Simulation summary

With PBE+D3(BJ), we obtain for MoWS₃Se (P3m1) (remark: doubtful) a conduction-band effective mass of 0.68 m₀.
With PBE, we obtain for MnO2 (P42nm) a conduction-band effective mass of 1.36 m₀.
With PBE, we obtain for hafnium zirconium tin sulfide (HfZrSn₂S₈) (C2/m) a conduction-band effective mass of 0.20 m₀.
Calculations on AgCu3O2 (Cmce) (-2% biaxial strain in the (001) plane) with PBE yield a conduction-band effective mass of 1.29 m₀.
Calculations on KF (Fm-3m) with r2SCAN+D3(BJ)-ATM yield a conduction-band effective mass of 0.54 m₀.
In the lab, Mg2Pb (Fm-3m) at ambient pressure shows an electron mass of 0.04 m_e. With r2SCAN, we obtain for antifluorite magnesium plumbide (under 6 GPa) (remark: doubtful: the gap is so narrow that the bands may be inverted) a conduction-band effective mass of 0.24 m₀.
With mBJ, we obtain for magnesium mercury sulfide (MgHg₄S₅) (I4̄m2) a conduction-band effective mass of 0.17 m₀.
Calculations on lead tin titanium oxide (Pb₂SnTiO₆) (R3m) with LAK yield a conduction-band effective mass of 1.19 m₀.